Simulation summary

We ran r2SCAN meta-GGA on a F interstitial defect in monoclinic hafnium dioxide (total magnetic moment 1 μB for q = 0 and 0 μB for q = -1, metastable configuration at q = 0) (remark: the host also self-traps holes; from an extrapolated curve; such barriers missed their lab check, and real ones can be far lower) and found that its classical barrier for hole capture at charge state -1 (configuration-coordinate diagram) is 0.09 eV and its Marcus-theory energy barrier to hole capture, initial charge -1 is 0.11 eV.
We ran r2SCAN meta-GGA on a H–P defect pair (H_{i}–P_{Si}) in beta-silicon nitride (P6_3/m) (total magnetic moment 0 μB for q = +2 and 1 μB for q = +1, metastable configuration at q = +1) (remark: one charge is never the lowest (negative U); the pair isn't bound at some charges; from an extrapolated curve; such barriers missed their lab check, and real ones can be far lower) and found that its classical thermal barrier for electron capture from the 1D configuration-coordinate model, starting charge state +2 is 0.08 eV, its Marcus electron-capture barrier, q = +2 is 0.00 eV and its Marcus-theory energy barrier to hole capture, initial charge +1 is 0.67 eV.
When substitutional Ta on the Ga site in wurtzite gallium(III) nitride (P6_3mc) (spin state with total moment 0 μB for defect charge +2 and 1 μB for defect charge +1) is calculated with r2SCAN meta-GGA (remark: one charge would lose its carrier to a band; from an extrapolated curve; such barriers missed their lab check, and real ones can be far lower), the classical thermal barrier for electron capture from the 1D configuration-coordinate model, starting charge state +2 is 0.19 eV, the Marcus electron-capture barrier, q = +2 is 0.20 eV and the Marcus-theory energy barrier to hole capture, initial charge +1 is 1.54 eV.
When a Zn interstitial defect in c-silicon (spin state with total moment 0 μB for defect charge +2 and 1 μB for defect charge +1) is calculated with r2SCAN meta-GGA (remark: such barriers missed their lab check, and real ones can be far lower), the classical barrier for hole capture at charge state +1 (configuration-coordinate diagram) is 0.00 eV and the Marcus-theory energy barrier to hole capture, initial charge +1 is 0.00 eV.